We ran DFT-PBEsol on half-Heusler LiZnAs [F-43m] and found that its lowest ω_opt(Γ) (< 0 if imaginary) is 183.2 cm-1.